r²SCAN+rVV10 predicts that fcc Pd(111) on top of orthorhombic BaGeO₃(001) (remark: this method failed a lab check: work of separation) has an interface separation energy of 0.98 J/m2. HSE06 + SOC gives the InAs₀.₅P₀.₃₁₂₅Sb₀.₁₈₇₅–InAs heterointerface, (001) orientation, at the in-plane lattice constant of InAs a CBM of InAs relative to InAs₀.₅P₀.₃₁₂₅Sb₀.₁₈₇₅ of -0.166 eV, a VBM of InAs₀.₅P₀.₃₁₂₅Sb₀.₁₈₇₅ relative to InAs of 0.114 eV, a computed energy gap of InAs₀.₅P₀.₃₁₂₅Sb₀.₁₈₇₅ of 0.352 eV and a computed energy gap of InAs of 0.300 eV. r²SCAN+rVV10 with HSE06 band edges gives Fm-3m Ag(111) on Pnma Sr2Sn(100) (remark: this method failed a lab check: a barrier's change between two metals on one substrate) a Schottky barrier height for electrons of 0.21 eV and a Schottky barrier height for holes of 0.32 eV. r²SCAN+rVV10 predicts that tetragonal Ta₂Ni(110) on top of rhombohedral MoS₂(0001) (remark: this method failed a lab check: work of separation) has an interface separation energy of 1.92 J/m2. r²SCAN+rVV10 with HSE06 band edges gives the cubic Sc₂O₃(100)/orthorhombic Sr₃GeO(010) heterointerface a VBM of Sc₂O₃ relative to Sr₃GeO of -4.74 eV and a CBM of Sc₂O₃ relative to Sr₃GeO of 0.29 eV. r²SCAN+rVV10 gives cubic C(100) on top of cubic Ir(100), which rearranged (remark: this method missed its lab check) a film material's bulk k-value (static, out-of-plane) of 5.79 and a clamped-ion bulk permittivity of the film material in the film thickness direction of 5.79. r²SCAN+rVV10 gives Pm-3m HfRu(110) on Pm-3m ScF3(110) (remark: this method failed a lab check: work of separation) an interface separation energy of 1.41 J/m2. a dielectric-dependent hybrid + SOC predicts that the BaTi₀.₅Zr₀.₅O₃–Pb₀.₅Ba₀.₅HfO₃ heterointerface, (001) orientation, at the in-plane lattice constant of PrScO₃ has a VBM of BaTi0.5Zr0.5O3 relative to Pb0.5Ba0.5HfO3 of -0.578 eV, a computed energy gap of BaTi0.5Zr0.5O3 of 4.104 eV and a computed energy gap of Pb0.5Ba0.5HfO3 of 3.961 eV. DFT (r2SCAN) gives crystalline Ru on top of a-HfSiO₄, with 2 O/nm² at the interface (remark: a learned potential made the glass; this method failed its lab check) an effective workfunction Φ_eff of 5.349 eV. r²SCAN+rVV10 with HSE06 band edges predicts that the trigonal GeO₂(10-10)/γ-Bi₂MoO₆(120) heterointerface has a VBM of GeO₂ relative to Bi₂MoO₆ of -1.02 eV and a CBM of GeO₂ relative to Bi₂MoO₆ of 1.37 eV. DFT (r2SCAN) gives largely disordered Ag₃Tl on top of a-HfO₂ (remark: a learned potential made the glass; this method failed its lab check) an effective workfunction Φ_eff of 4.203 eV. DFT (r2SCAN) gives crystalline Ir3Pd on amorphous ZrO2 (remark: a learned potential made the glass) a vacuum work function of the separated metal slab of 5.449 eV and a work of separation W_sep without relaxation of 1.347 J/m2. DFT (r2SCAN) gives Ti2Pd3 on ZnO(000-1) a specific interface energy γi of -1.86 J/m2. dielectric-dependent PBE0 predicts that the a-Si₂Ta₂O₉/Ge insulator-semiconductor interface (remark: a learned potential made the glass; this method failed its lab check) has a computed gate dielectric bandgap of 6.757 eV. r²SCAN with HSE06 band edges predicts that a ZrGe₂/InGaAs₂(110) stack (remark: this method failed a lab check: a barrier's change between two contacts on one III–V crystal; this method failed a lab check: a barrier's change between two nitrides or other such compounds on Si or Ge) has a Schottky barrier height for electrons of -0.16 eV and a Schottky barrier height for holes of 0.68 eV. r²SCAN+rVV10 with HSE06 band edges gives antifluorite-type Li₂O(111) covered by Pt(111) a Schottky barrier height for electrons of 5.47 eV. r²SCAN+rVV10 with HSE06 band edges gives hexagonal Nb₂GaC(10-10) deposited on rhombohedral BaGeF₆(11-20) (remark: this method failed a lab check: a barrier's change between two metals on one substrate) a Schottky barrier height for electrons of 1.33 eV and a Schottky barrier height for holes of 7.22 eV. HSE06 + SOC predicts that the Ga0.3125Al0.6875As–AlAs heterointerface, (001) orientation, at the in-plane lattice constant of Ga0.3125Al0.6875As has a CBM of AlAs relative to Ga0.3125Al0.6875As of -0.169 eV, a VBM of Ga0.3125Al0.6875As relative to AlAs of 0.188 eV, a computed energy gap of Ga0.3125Al0.6875As of 1.968 eV and a computed energy gap of AlAs of 1.986 eV. r²SCAN+rVV10 gives orthorhombic V₃B₄(001) on top of rhombohedral BiAlO₃(11-20) a shortest interatomic distance across the interface of 1.83 Å. r²SCAN with HSE06 band edges gives NbPt2 on 3C-SiC(001) (remark: this method failed its lab check) a Schottky barrier height for electrons of 0.63 eV and a Schottky barrier height for holes of 1.59 eV. r²SCAN+rVV10 gives the chalcopyrite CuAlTe₂(110)/cubic CdSe(110) heterointerface a VBM of CuAlTe₂ relative to CdSe of 1.14 eV. r²SCAN+rVV10 gives ML α-In₂Se₃ (tetrahedral In down) supported on ZrC(100) an ideal work of separation (unrelaxed) of 0.419 J/m2, an interface distance d of 3.159 Å, a contact work function of 4.053 eV and a vacuum level change (sheet-covered minus bare surface) of 1.460 eV. DFT (r2SCAN) gives Ti3Cu4 on InAs(001) a specific interface energy γi of -0.06 J/m2. r²SCAN+rVV10 predicts that tetragonal Bi₂O₂Se(103) on top of cubic AlAs(110) has an interface separation energy of 1.20 J/m2, a shortest interatomic distance across the interface of 1.73 Å and an interface dipole Δ of -0.91 eV.